Calculations on Fd-3m Si(100) on P-4m2 Si3Ge(110) [diamond structure (100)], fit 2 with r²SCAN+rVV10 with HSE06 band edges (remark: not checked against measurements) yield a valence-band edge of the film above that of the substrate of -0.28 eV and a conduction-band edge of the film above that of the substrate of 0.01 eV. When the interface of Si with Si0.75Ge0.25 is measured, the conduction band offset is 20 meV (Si0.75Ge0.25's edge is the higher, film, SiGe compressively strained on unstrained Si, type II, heavily doped, uncertainty at least 60 meV, X-ray photoelectron spectroscopy). When the interface of Si0.75Ge0.25 with Si is measured, the valence band offset is 0.13 eV (Si0.75Ge0.25's edge is the higher).

Calculations on cubic NaF (100) grown on cubic BaZrO₃ (100) with r²SCAN+rVV10 with HSE06 band edges yield a valence-band edge of the film above that of the substrate of -2.84 eV and a conduction-band edge of the film above that of the substrate of 1.32 eV.

Calculations on Fm-3m ZrO2(111) on Cmc21 K2S3(110) with r²SCAN+rVV10 with HSE06 band edges yield a valence-band edge of the film above that of the substrate of -2.50 eV and a conduction-band edge of the film above that of the substrate of 0.13 eV.

Calculations on orthorhombic MoO₃ (100) grown on orthorhombic Bi₂MoO₆ (100) with r²SCAN+rVV10 with HSE06 band edges yield a valence-band edge of the film above that of the substrate of -2.02 eV and a conduction-band edge of the film above that of the substrate of -1.86 eV.

With r²SCAN+rVV10 with HSE06 band edges, we obtain for C2/m Al2O3(100) on I-42d AgGaS2(101) a valence-band edge of the film above that of the substrate of -2.66 eV and a conduction-band edge of the film above that of the substrate of 1.70 eV.

Calculations on rhombohedral MgPdF₆ (01-12) grown on C54 RuAl₂ (001) with r²SCAN+rVV10 with HSE06 band edges yield a valence-band edge of the film above that of the substrate of -3.23 eV and a conduction-band edge of the film above that of the substrate of 0.42 eV.

Calculations on orthorhombic La₃TaO₇ (001) grown on cubic La₂Hf₂O₇ (110) with r²SCAN+rVV10 with HSE06 band edges yield a valence-band edge of the film above that of the substrate of 0.49 eV and a conduction-band edge of the film above that of the substrate of -0.49 eV.

With r²SCAN+rVV10 with HSE06 band edges, we obtain for cubic KCl (100) grown on stannite-type Cu₂CdGeTe₄ (001) a valence-band edge of the film above that of the substrate of -3.29 eV and a conduction-band edge of the film above that of the substrate of 2.78 eV.

With r²SCAN+rVV10 with dielectric-dependent hybrid r²SCAN band edges, we obtain for tetragonal Ga₂AsP (100) [zincblende (110)] grown on cubic Ge (110) (remark: not checked against measurements) a valence-band edge of the film above that of the substrate of -0.78 eV and a conduction-band edge of the film above that of the substrate of 0.45 eV.

Calculations on orthorhombic GeS (100) grown on rhombohedral KLaO₂ (0001) with r²SCAN+rVV10 with HSE06 band edges yield a valence-band edge of the film above that of the substrate of -0.85 eV and a conduction-band edge of the film above that of the substrate of -4.30 eV.

With r²SCAN+rVV10 with HSE06 band edges, we obtain for B1 MgO (100) grown on rhombohedral KPrTe₂ (10-14) (remark: 4f levels left out) a valence-band edge of the film above that of the substrate of -2.35 eV and a conduction-band edge of the film above that of the substrate of 2.74 eV.

With r²SCAN+rVV10 with HSE06 band edges, we obtain for I41/amd TiO2(101) on P-6c2 BaTiSi3O9(11-20) a valence-band edge of the film above that of the substrate of 0.70 eV and a conduction-band edge of the film above that of the substrate of -0.78 eV.